Simulation summary

## LaCr4C4 (space group I4/m)
r2SCAN with spin–orbit coupling results
orbital moment μ_L of Cr for spins parallel to [0.86 1 0]: 0.001 μ_B

## Tl2HgPaI6 (thallium mercury protactinium iodide) (space group R3)
r2SCAN+rVV10 results
V_zz at the Hg nucleus: -0.188 ×10²¹ V/m²
Hg-site field-gradient asymmetry parameter: 0.00
absolute value of the nuclear quadrupole coupling constant of mercury: 1.76 MHz
Hg NQR frequency ν_NQR (highest line): 0.881 MHz

## wurtzite zinc monoxide (space group P63mc), Ga at the Zn position
r2SCAN with HSE06 band edges results
remark: further charges may be stable
E(+1/0) - E_VBM: 2.49 eV
measured: ZnO (wurtzite, P63mc): defect level below the conduction band 54.6 meV (for Ga, donor, Zn site, liquid-helium temperature)

## Fe2TiSi (space group Fm-3m), holes
HSE06 with spin–orbit coupling results
S at carrier concentration 1e+18 cm⁻³ and T = 600 K: 617 μV/K
S at carrier concentration 1e+19 cm⁻³ and T = 600 K: 420 μV/K
S at carrier concentration 1e+20 cm⁻³ and T = 600 K: 229 μV/K
S at carrier concentration 1e+21 cm⁻³ and T = 600 K: 80 μV/K

## ferroelectric lithium metaniobate (space group R3c), Nb on the Li site
r2SCAN with HSE06 band edges results
remark: further charges may be stable
zero-phonon line for hole capture in charge state +3: 3.94 eV
Franck–Condon shift for hole capture at charge +3: 0.78 eV
mean phonon energy of the q → q + 1 hole-capture transition with q = +3: 77 meV
lower-bound estimate of the Huang–Rhys parameter S for hole trapping in charge state +3: 10.1
crossing-point barrier for nonradiative multiphonon hole capture by the center in charge state +3: 3.17 eV
luminescence peak if a centre of charge +3 captures a hole radiatively: 3.16 eV

## Ca2Au2Ge (calcium gold germanide) (space group C2/c)
r²SCAN results
V_zz at the Au nucleus: 41.5 ×10²¹ V/m²
Au-site field-gradient asymmetry parameter: 0.33

## orthorhombic Ba2SiO4 (space group Pnma), C on O's site, site 4c at 0.49 0.25 0.58, in the growth that favours it most
r2SCAN with HSE06 band edges results
ΔE_f(q = +4) with the Fermi energy at the VBM: -5.98 eV
ΔE_f(q = +3) with the Fermi energy at the VBM: -3.81 eV
ΔE_f(q = +1) with the Fermi energy at the VBM: 0.47 eV

## BaRuV2O8 (barium ruthenium vanadium oxide) (space group C2/m)
r²SCAN results
N_v at 300 K: 1.9e+20 cm^-3
splitting between the top valence band and the next same-spin band: 1.92 eV
absolute energy difference between the majority- and minority-spin VBMs: 0.59 eV

## 2H-MoS2 (space group P63/mmc), Pb on Mo's site, in the growth that favours it most
r2SCAN+rVV10 with HSE06 band edges results
ΔE_f(q = -1) with the Fermi energy at the VBM: 5.60 eV
ΔE_f(q = -2) with the Fermi energy at the VBM: 6.55 eV

## Ni14GaAs (nickel gallium arsenide) (space group P4/mmm)
r2SCAN with spin–orbit coupling results
magnetic anisotropy energy density: -0.075 MJ/m³
magnetic anisotropy energy (MAE): -0.0068 meV per magnetic atom

## alpha-cristobalite aluminium orthophosphate
r²SCAN results
root-mean-square displacement of oxygen atoms along a at 298 K: 0.140 Å
rms displacement of O along the b axis at 298 K: 0.140 Å
√⟨u_c²⟩ of O at 298 K: 0.127 Å

## 1L-Bi2Te3/TaN(100) interface
r2SCAN+rVV10 with HSE06 band edges results
remark: this method failed a lab check: a barrier's change between two contacts, against spectra
electron injection barrier: -1.139 eV
hole injection barrier: 1.577 eV

## FeMo2O8(O2) (space group P-1)
r2SCAN+rVV10 shifted to the HSE06 gap results
computed E_onset − E_g: 0.02 eV
threshold energy for direct absorption of 10 per micrometer: 2.74 eV
direct absorption coefficient at 589 nm: 0.00 per μm
ideal solar cell efficiency for a 0.5 μm thick absorber with direct absorption only: 8.8 %

## Ba2Ag3In5 intermetallic (space group P-4m2)
r²SCAN results
44 component of the elastic stiffness tensor in Voigt notation: 12.0 GPa

## diamond (carbon), pair made of substitutional P and substitutional As
HSE results
remark: As_C–P_C(0) is lower with its parts further apart
E(+1/0) - E_VBM: 3.61 eV
donor ionization energy (+1/0): 1.69 eV

## MgPd2PtO6 (space group Cmmm), interstitial O
r2SCAN with HSE06 band edges results
remark: further charges may be stable
E(+2/0) - E_VBM: 0.05 eV